DFT results

Crystal & Symmetry & Case & Functional & Result \\
\hline
GaMnV & I4mm & lattice parameters set to VMnAl values & DFT (LDA) & calculated band gap 0.00 eV \\
Pd$_3$Zr & Pm-3m & lattice parameters set to TiPd$_3$ values & optB86b-vdW & density of states within about 0.2 eV of the Fermi level 0.303 states/eV per atom; mean Fermi velocity 3.085 10⁵ m/s \\